First-principles data

DD-PBE0 on HSE06 geometries predicts that Ti in an interstitial position (Ti_i) in wurtzite gallium nitride (charge +1, spin 3/2, about C3v symmetry, nucleus: Ga with 4 N at 1.95 to 1.96 Å, 3.8 Å from the atom with the most spin, mean of 3 alike) (remark: the ground state is unsure) has a CQ(⁶⁹Ga) of -2.30 MHz and a net spin within the atom's Voronoi cell of 0.010 electrons. HSE06 predicts that the Ga vacancy (VGa) in beta-gallium oxide (space group C2/m) (charge -1, spin 1, on the Ga site with 4 O at a mean 1.84 Å, about C2h symmetry, nucleus: Ga with 6 O at 1.93 to 2.10 Å, 3.47 Å from the atom with the most spin, mean of 2 alike) has a CQ(⁶⁹Ga) of 12.8 MHz, an asymmetry parameter η of 0.12 and a net spin within the atom's Voronoi cell of -0.001 electrons. PBEsol on HSE06 geometries gives the complex formed by the Zn vacancy and Mg replacing Zn (VZn–MgZn) in monoclinic IGZO (space group P2/m) (Ga and Zn ordered in rows, charge -1, spin 1/2, about C1 symmetry, nucleus: Ga with 5 O at 1.87 to 2.15 Å, 1.89 Å from the atom with the most spin) (remark: this charge is never the stable one) a CQ(⁶⁹Ga) of -8.83 MHz and a net spin within the atom's Voronoi cell of -0.005 electrons.